- In2Ag3Ba (#191): r²SCAN NN Ag–In separation 2.90 Å, NN Ba–In separation 3.53 Å
- Au7Pd2Mg2 (#71): r²SCAN NN Pd–Au separation 2.78 Å, NN Mg–Au separation 2.81 Å
- CoLiNaO3 (#15): r2SCAN+U NN Co–O separation 1.71 Å, NN Li–O separation 1.94 Å, NN Na–O separation 2.51 Å
- HfScCS (#164): r²SCAN NN Hf–C separation 2.30 Å, NN Sc–C separation 2.31 Å, NN Hf–S separation 2.64 Å
- NiO2 (#166): r2SCAN+U+rVV10 NN Ni–O separation 1.86 Å
- Li8Ti4O11 (P1): r2SCAN+U NN Ti–O separation 1.91 Å, NN Li–O separation 1.95 Å
- ordered BaAg3In0.5Al0.5 (#12): r²SCAN NN Ag–Al separation 2.59 Å, NN Ag–In separation 2.77 Å, NN Ba–Ag separation 3.48 Å
- Sn6ScCa (#123): r²SCAN NN Sc–Sn separation 3.23 Å, d_NN(Sn–Sn) 3.23 Å, NN Ca–Sn separation 3.32 Å
- ThCe2K3S6 (#12): r2SCAN+rVV10 NN Th–S separation 2.82 Å, NN Ce–S separation 2.89 Å, NN K–S separation 3.17 Å
- AlAgPdMg (#216): r²SCAN NN Mg–Ag separation 2.74 Å, NN Mg–Pd separation 2.74 Å, NN Pd–Al separation 2.74 Å
- Pt2Pd3Mo2 (#12): r²SCAN d_NN(Mo–Mo) 2.68 Å, NN Pd–Pt separation 2.71 Å, d_NN(Pd–Pd) 2.75 Å
- AlZnRh2 (#123): r²SCAN NN Rh–Al separation 2.56 Å, NN Rh–Zn separation 2.60 Å